Calculated properties

MgBeZrSiN4 (Pc) by r2SCAN → G 71 GPa, modulus of elasticity in tension 186 GPa
Ag2BeF6 (#13) by r2SCAN → G 24 GPa, modulus of elasticity in tension 62 GPa
O8Ti3Zn2 (#186) by r2SCAN → G 56 GPa, modulus of elasticity in tension 151 GPa
NiPdCu2 (P4/mmm) by PBEsol → G 65 GPa, modulus of elasticity in tension 176 GPa
In2La (#74) by r2SCAN → G 33 GPa, modulus of elasticity in tension 82 GPa
GaIr4Mn (#164) by r2SCAN → G 144 GPa, modulus of elasticity in tension 368 GPa
Cu2Li14O48Os7Ta9 (#146) by r2SCAN+U → G 101 GPa, modulus of elasticity in tension 250 GPa
AlMn2Ta (#225) by PBEsol → G 117 GPa, modulus of elasticity in tension 298 GPa
InO4Pa (#15) by r2SCAN → G 68 GPa, modulus of elasticity in tension 182 GPa
CaCuLi3Te3 (#160) by r2SCAN+rVV10 → G 23 GPa, modulus of elasticity in tension 58 GPa
Ti3SnN (Pm-3m) by r2SCAN → G 75 GPa, modulus of elasticity in tension 193 GPa
TeS2 (tellurium disulfide) (#13) by r2SCAN+D4 → G 9 GPa, modulus of elasticity in tension 22 GPa
MoO3 (Im-3), no spin by r2SCAN+U → G 84.7 GPa, modulus of elasticity in tension 165 GPa
Sc3CHS2 (#160) by r2SCAN+rVV10 → G 97 GPa, modulus of elasticity in tension 232 GPa
MnPd7 (#225) by r2SCAN → G 57 GPa, modulus of elasticity in tension 155 GPa
As3GeRu4 (#146) by r2SCAN → G 30 GPa, modulus of elasticity in tension 83 GPa